{"compound": "rhombohedral ordered Cd₀.₈Zn₀.₂S₀.₂Te₀.₈", "space_group": "#160", "method": "PET-OMAD-S (machine-learned potential)", "formation energy [eV atom⁻¹]": -0.40}
{"compound": "cubic Zr₆AuSn", "space_group": "#200", "method": "DFT-LDA", "formation energy [eV atom⁻¹]": -0.45}
{"compound": "monoclinic CsHS₃", "space_group": "#4", "method": "BEEF-vdW", "formation energy [eV atom⁻¹]": -0.55}
{"compound": "rhombohedral Sn₃GeSi₁₀", "space_group": "#160", "method": "HSE06 hybrid DFT", "remark": "doubtful: it includes the strain energy of another functional's geometry", "formation energy [eV atom⁻¹]": 0.12}